NiCl$_2$(10-14) with an extra NiCl$_2$ formula unit, reaction Ni* + NMe3(g) → Ni(NMe3)* at the added Ni atom (originally bonded to 4 Cl), 1.44 nm² surface cell by rev-vdW-DF2//r2SCAN+rVV10 (remark: not checked against measurements) -> ΔE of ligand uptake -1.84 eV
α-AlF$_3$(01-12) at the hexacoordinated surface site, reaction Al* + F* + Hacac(g) → Al(acac)* + HF(g) at a top Al atom (originally bonded to 6 F), 1.92 nm² surface cell by RPBE//r2SCAN+rVV10 (remark: not checked against measurements) -> ΔE of ligand uptake -0.24 eV
MnCl$_2$(10-14) slab, reaction Mn* + Cl* + HBr(g) → MnBr* + HCl(g) at a top Mn atom (originally bonded to 5 Cl), 1.58 nm² surface cell by ωB97M-V//r2SCAN+rVV10 (remark: not checked against measurements) -> ΔE of ligand uptake -0.12 eV
SnF$_4$(001) slab, reaction Sn* + F* + C2H6(g) → Sn(C2H5)* + HF(g) at a top Sn atom (originally bonded to 6 F), 1.65 nm² surface cell by HSE06-D3(BJ)//r2SCAN+rVV10 (remark: not checked against measurements) -> ΔE of ligand uptake -0.17 eV